First-principles data

We ran PBE+D3(BJ) on TiMoS2Se2 (space group P3m1, no. 156) (-1.5% uniaxial strain along [1-100]) and found that its lattice constant a is 3.253 Å, its lattice constant c is 12.21 Å, its density is 5.377 g/cm³, its mean distance to the nearest neighbour is 2.443 Å, its shortest distance from S to its first shell of neighbours is 2.388 Å and its longest distance from S to its first shell of neighbours is 2.417 Å.
We ran revPBE+SOC on Li2ClI (space group P3m1, no. 156) and found that its theoretical band gap is 3.9 eV.
We ran MACE-MPA-0 (machine-learned potential) on SnMoSe3Te (space group P3m1) (remark: doubtful: it includes the strain energy of another functional's geometry) and found that its formation energy is -0.3 eV/atom.
When Cu2ScAlO4 (space group C2/m, no. 12) is calculated with DFT (PBEsol), the density is 4.851 g/cm³, the mean distance to the nearest neighbour is 1.872 Å, the lattice constant a is 11.41 Å, the lattice constant b is 3.022 Å, the lattice constant c is 5.284 Å and the β of the conventional cell is 98.70 °.
We ran DFT (PBE) on a sheet of W3S4Se2 (remark: doubtful) and found that its ionization energy is 5.2 eV.
We ran hybrid DFT (HSE06) on a sheet of B2PN (+1.6% uniaxial strain along a shortest lattice vector) and found that its ionization energy is 5.7 eV.
We ran DFT (PBEsol) on cubic PbZrO3 (space group Pm-3m) and found that its formation energy is -2.5 eV/atom.
We ran TPSS on CuVOSe (space group Pmm2, no. 25) and found that its density of states within about 0.2 eV of the Fermi level is 0.525 states/eV per atom, its mean Fermi velocity is 2.928 10⁵ m/s, its spin polarisation near the Fermi level is 65.43 % and its largest spin moment on one atom is 1.743 μB.
When Ir2Ni6GeSi3 (space group Pm) is calculated with SevenNet-l3i5 (machine-learned potential), the formation energy is -0.5 eV/atom.
We ran DFT (PBEsol) on HfZrN2 (space group P-6m2, no. 187) (-2.4% biaxial strain in the (0001) plane) and found that its lattice constant a is 3.066 Å, its lattice constant c is 5.485 Å, its density is 11.07 g/cm³, its mean distance to the nearest neighbour is 2.232 Å, its shortest distance from Hf to its first shell of neighbours is 2.225 Å and its longest distance from Hf to its first shell of neighbours is 2.225 Å.
We ran HSE06+D3(BJ) on NaCuO (space group I4/mmm, no. 139) and found that its theoretical band gap is 2.6 eV.
We ran DFT (PBEsol) on CsTlP2S6 (space group Imm2, no. 44) (+1.2% biaxial strain in the (100) plane) and found that its longest distance from S to its first shell of neighbours is 2.150 Å and its strain normal to the (100) plane is -0.282 %.